Computed values

| compound | case | theory | remark | NQCC C_Q for ¹⁷O [MHz] | EFG asymmetry parameter η |
|---|---|---|---|---|---|
| low-density non-crystalline InGaZnO4 (mass density 4.75 g/cm³) | O atom (neighbours In at 2.07 Å (which has 5 O), In at 2.18 Å (4 O), In at 2.25 Å (5 O), In at 2.44 Å (6 O); 3.7 Å from the defect) at interstitial H (charge -1; as H on metal; nearest metals In at 1.7 Å, Zn at 3.2 Å, Ga at 3.4 Å, Ga at 3.7 Å and Zn at 3.8 Å) | HSE06 on r2SCAN geometries | such values missed their lab check; a learned potential made the glass; usually not the lowest form at this charge | -2.61 | 0.37 |